Calculated properties

Within r²SCAN, LiRhS2 (P-3m1) is found to have a calculated band gap of 1.08 eV.
Sc3Al5O12 (#148) was studied in r²SCAN, where its formation energy equals -3.44 eV per atom.